Computed values

rocksalt hafnium mononitride
functional: DFT (r2SCAN)
surface energy γ of the lowest-energy face in its most stable termination at the nitrogen-rich limit: 1.61 J/m^2
Φ (lowest-energy face, lowest-energy termination, N-rich limit): 2.11 eV

(0 2 1) orthorhombic Al5Ni3Hf2 surface in Cmc21, #36, without spin polarization
functional: DFT (r2SCAN)
specific surface energy: 2.03 J/m^2

trigonal SnCsSbTe3 in P3m1, #156
functional: r2SCAN+rVV10
average volume per atom: 36.6 Å3/atom

(10-14) rhombohedral MgSc2O surface in R-3m, #166
functional: r2SCAN+rVV10
work function Φ: 3.40 eV

SrAl4O7 in C2/c
functional: DFT (r2SCAN)
ρ: 3.25 g/cc
energy relative to the most stable decomposition products: 13 meV atom⁻¹
E_coh per atom: 6.32 eV per atom
expt.: SrAl4O7 (β, orthorhombic, Cmme): density 4.84 g/cm³ (single crystal, X-ray density, phase prepared at high pressure)

orthorhombic CdHg2Se2S in Cmc21, #36
functional: HSE06+D3
average volume per atom: 26.9 Å3/atom

CeOs4Sb12 in Im-3, no spin
functional: DFT (r2SCAN)
ΔE_f: -0.23 eV per atom

ErZnAsO in P4/nmm, interstitial H
functional: the study of a defect in DD-RSH-CAM (with r2SCAN+rVV10's lattice and size correction)
remark: 4f levels left out
E_A − E_VBM of the defect (DD-RSH-CAM): 0.64 eV
min(E_T − E_V, E_C − E_T) for the deepest defect level in DD-RSH-CAM: 0.64 eV
E_C − E_D of interstitial hydrogen (DD-RSH-CAM): 1.11 eV
formation energy of interstitial H⁺ with the Fermi level at the valence band maximum (DD-RSH-CAM, H2 gas reference): 1.40 eV

(2 1 0) orthorhombic Al2ZnGeN4 surface in Pmn21, #31
functional: DFT (r2SCAN)
specific surface energy: 2.14 J/m^2

orthorhombic Cd2MgSe3 in Imm2, #44
functional: hybrid DFT (HSE06)
computed E_g (direct): 2.16 eV

CaAl2Si2-type Mg2BaAs2
functional: r2SCAN+rVV10
magnetic moment per atom: 0.00 Bohr magnetons per atom

orthorhombic Pt3Y4Si in Pmm2, #25, neutral V(Pt)
functional: DFT (r2SCAN)
change in total cell magnetization due to one vacancy: 0.00 μ_B

AgCuZnGeS4 in I-4
functional: hybrid DFT (HSE06)
computed energy band gap: 1.61 eV

orthorhombic SrGe2O5 in Cmce, #64
functional: DD-r2SCANH with spin-orbit coupling
smallest vertical gap relative to the band gap E_g, both from DD-r2SCANH: 0.00 eV

Ti6SiC4 in Cmcm, (130) surface
functional: DFT (r2SCAN)
non-dissociative H2O adsorption energy with the r2SCAN functional: -0.92 eV

tetragonal TiNdLiO4 in P4/nmm, #129, neutral V(O)
functional: DFT (r2SCAN)
remark: 4f moments left out
change in total cell magnetization due to one vacancy: 0.00 μ_B

(0001) trigonal In4Li5 surface in P-3m1, #164
functional: RPBE
H adsorption energy (RPBE): 0.24 eV
RPBE E_ad(OH): -1.49 eV
ΔE(*H) − ΔE(*OH) (GGA-RPBE): 1.73 eV

monoclinic Ga2In3Co2Hf4 in P2/m, #10
functional: DFT (r2SCAN)
compression modulus: 110 GPa

orthorhombic Ca2PF in Pmmn, #59
functional: DFT (r2SCAN)
ρ: 2.55 g/cc
energy relative to the most stable decomposition products: 23 meV atom⁻¹
E_coh per atom: 4.52 eV per atom

Cu2MgSnTe4 in I-42m, (001) surface
functional: the study of adsorption in HSE06+D4 (starting from r2SCAN's structures)
CO adsorption energy (HSE06+D4): -0.52 eV

orthorhombic Al2Ba3N4 in Pnna, #52
functional: DFT (r2SCAN)
minimum site-exchange energy of two unlike atoms: 4.52 eV

tetragonal GaHg2AgS4 in I-42m, #121
functional: the study of doping limits (r2SCAN+rVV10, against HSE06's band edges)
upper limit of the Fermi level under n-type doping, measured down from the CBM: -0.11 eV
p-type Fermi-level pinning energy above the valence-band maximum: 0.56 eV
doping limit (lesser of n-type and p-type): -0.11 eV

(01-12) L11 CuPt surface
functional: RPBE
remark: on (01−12), next to Cu and Pt
dissociative adsorption barrier of gas-phase O2 (RPBE): 0.06 eV
RPBE activation energy for O2* dissociation: 0.53 eV
E_TS for O2 dissociation in RPBE: 0.06 eV
RPBE dissociative adsorption energy of O2 (adjacent fragments): -1.31 eV

orthorhombic La2Sr2O5 in Cmce, #64, neutral V(O), O-rich
functional: hybrid DFT (HSE06)
ΔE_f: 6.21 eV

monoclinic Mo15WZr8O64 in Cm, #8
functional: hybrid DFT (HSE06)
computed energy band gap: 4.50 eV

rhombohedral MoBi6O12 in R-3, #148
functional: an optimally tuned hybrid (PBE-based)
SR exact-exchange weight from optimal tuning: 18.3 %
spread of the WF selected for tuning: 1.61 Å²

Nb2(PO4)3 in R-3c
functional: hybrid DFT (HSE06)
computed energy band gap: 0.00 eV

trigonal potassium hexacyanoplatinate(IV) in P-31m, #162
functional: r2SCAN+rVV10
self-trapped hole level depth: 0.84 eV
hole self-trapping energy: 0.31 eV

monoclinic AlGa7Se20 in Cm, #8
functional: rev-vdW-DF2
average volume per atom: 24.9 Å3/atom

tetragonal SrCsP in P4/nmm, #129
functional: DFT (r2SCAN)
ΔE_f: -0.91 eV per atom

trigonal HfCdCl6 in P-31c, #163
functional: hybrid DFT (HSE06)
computed energy band gap: 5.06 eV

orthorhombic MoTi3C3 in Cmcm, #63
functional: DFT (PBEsol)
ΔE_f: -0.72 eV per atom